First-principles data

crystal	case	method	remark	log10(θ) at adsorption-desorption equilibrium for the intact molecule, 250 °C, reactions ignored
a-Si$_3$N$_4$ with an areal density of 4.3 per nm² for NH$_2$ and 4.3 per nm² for NH	tetrakis(ethylmethylamido)hafnium adsorbed, supercell area 2.33 nm², p$_{gas}$ = 10 Pa	transition-state theory on optB88-vdW//r²SCAN+rVV10	not checked against measurements; one patch of a glass that a learned potential made; the slab has a lower form	-5.2
amorphous SiO$_2$ with 4.1×10¹⁴ OH/cm²	HfCl4 adsorbed on a full inhibitor layer of 2,2,6,6-tetramethyl-3,5-heptanedione (enol) (bound by Hthd + OH* → C11H19O2* + H2O; 1.4 per nm²), supercell area 1.45 nm², p$_{gas}$ = 10 Pa	transition-state theory on r²SCAN+rVV10	not checked against measurements; one patch of a glass that a learned potential made; the reference layer relaxed to a lower form; the slab has a lower form; with estimated vibrations	-4.3
amorphous Ta$_2$O$_5$ with 4.7×10¹⁴ OH/cm²	HfCl4 adsorbed on a full inhibitor layer of butanethiol (bound by BuSH + OH* → C4H9S* + H2O; 3.1 per nm²), supercell area 1.27 nm², p$_{gas}$ = 10 Pa	transition-state theory on ωB97M-V//r²SCAN+rVV10	not checked against measurements; one patch of a glass that a learned potential made; the slab has a lower form; with estimated vibrations	0.0
amorphous Al$_2$O$_3$ with 7.2×10¹⁴ OH/cm²	SiH4 adsorbed, supercell area 1.11 nm², p$_{gas}$ = 10 Pa	transition-state theory on rev-vdW-DF2//r²SCAN+rVV10	not checked against measurements; includes a surface proton's move; one patch of a glass that a learned potential made; the slab has a lower form	-7.8
Si(100)-2×1:H, with a single H on every dimer atom	MoOF4 adsorbed, supercell area 1.18 nm², p$_{gas}$ = 10 Pa	transition-state theory on r²SCAN+rVV10	not checked against measurements; an electron probably moves on adsorption	-8.3
bare Ru(0001)	methoxo(methyl)bis(methylcyclopentadienyl)hafnium adsorbed on a full inhibitor layer of trimethoxy(propyl)silane (bound by Si(nPr)(OMe)3 → SiC6H15O3* + ½ H2; 1.9 per nm²), less one molecule per cell,, 1.57 nm² cell, gas at 10 Pa	transition-state theory on r²SCAN+rVV10	not checked against measurements; with estimated vibrations	-0.1
bare Cu(111)	bis(cyclopentadienyl)cobalt adsorbed, 0.88 nm² cell, gas at 10 Pa	transition-state theory on r²SCAN+rVV10	-	-3.0
clean TiN(100) surface	tricarbonyl(cycloheptatriene)molybdenum adsorbed on a full inhibitor layer of acetic acid (bound by AcOH → C2H3O2* + ½ H2; 5.6 per nm²), less one molecule per cell,, supercell area 1.78 nm², p$_{gas}$ = 10 Pa	transition-state theory on r²SCAN+rVV10	not checked against measurements; with estimated vibrations	-4.7
amorphous TiO2 with 4.1 OH per nm², carrying the product of O-H* + MoF6 → O-MoF5* + HF (with that O pulled off the surface in the product's settled form)	H2 adsorbed, supercell area 1.46 nm², p$_{gas}$ = 10 Pa	transition-state theory on r²SCAN+rVV10	not checked against measurements; one patch of a glass that a learned potential made; the precursor's own reaction is doubtful; the reference surface relaxed to a lower form	-6.9
bare Mo(110)	bis(ethylbenzene)molybdenum adsorbed on a full inhibitor layer of pyridine (bound by pyridine → C5H4N* + ½ H2; 4.6 per nm²), less one molecule per cell,, 1.54 nm² cell, gas at 10 Pa	transition-state theory on r²SCAN+rVV10	not checked against measurements; a structure isn't fully relaxed; with estimated vibrations	-8.6
Cu2O(100) with 5.6 bridging OH per nm² (a model of copper's native oxide)	bis(ethylcyclopentadienyl)ruthenium adsorbed on a full inhibitor layer of acetic acid (bound by AcOH + OH* → C2H3O2* + H2O; 5.6 per nm²), 1.43 nm² cell, gas at 10 Pa	transition-state theory on HSE06-D3(BJ)//r²SCAN+rVV10	not checked against measurements; with estimated vibrations	-8.9
GaN(0001) with 0.75 ML OH + 0.25 ML H$_2$O on the surface Ga atoms	butanethiol adsorbed, supercell area 1.05 nm², p$_{gas}$ = 10 Pa	transition-state theory on optB88-vdW//r²SCAN+rVV10	not checked against measurements; the polar slab has an unscreened field; the slab has a lower form	-6.8
amorphous HfO$_2$ with 6.7×10¹⁴ OH/cm²	tetrakis(dimethylamido)hafnium adsorbed on a full inhibitor layer of pivalic acid (bound by tBuCOOH + OH* → C5H9O2* + H2O; 3.3 per nm²), supercell area 1.19 nm², p$_{gas}$ = 10 Pa	transition-state theory on r²SCAN+rVV10	not checked against measurements; one patch of a glass that a learned potential made; with estimated vibrations	-10.0
clean W(110)	HfCl4 adsorbed on a full inhibitor layer of C6H6 (bound by C6H6 → C6H5* + ½ H2; 2.7 per nm²), less one molecule per cell,, supercell area 1.48 nm², p$_{gas}$ = 10 Pa	transition-state theory on optB88-vdW//r²SCAN+rVV10	not checked against measurements; with estimated vibrations	0.0
clean TiC(100) surface	(dimethylamino)trimethylsilane adsorbed, supercell area 1.21 nm², p$_{gas}$ = 10 Pa	transition-state theory on optB88-vdW//r²SCAN+rVV10	not checked against measurements	-5.2